{"compound": "α-cristobalite SiO2(101) with 4.9 single silanols per nm²", "system": "band of the symmetric C-H stretch of CH3 bonded to N (2 modes per cell) at the reacting site after the step O-HfCl3* + Me2NNH2 → O-HfCl2(NHNMe2)* + HCl (earlier: HfCl4 binds at O-H and loses Cl as HCl), 1.6 nm² cell", "method": "r2SCAN+rVV10", "remark": "not checked against measurements; the product may have lower forms", "infrared intensity (per cell, field normal to the surface) [km/mol]": 33}